formula & method & elastic Debye temperature [K] & expt. \\
\hline
rocksalt PbTe & GFN1-xTB (tight binding) & 247.2 & Debye temperature = 130 K (calorimetric, average over 20-260 K) \\